- unsupported 6-cation-layer HfO₂ (001) slab cleaved from the tetragonal P42/nmc phase, NH₃ adsorbed on both surfaces at 1 per 25 Å² each, indexed to lattice parameters 3.6, 3.6 and 5.2 Å: r2SCAN+rVV10 (remark: not checked against measurements; the film left that phase as it relaxed, and what it became depends on the search) excess stress per face along the cell's 5.04 Å edge (positive if tensile) -2.40 N/m, magnitude of the shear excess stress per face along the cell's 5.04 Å edge 4.55 N/m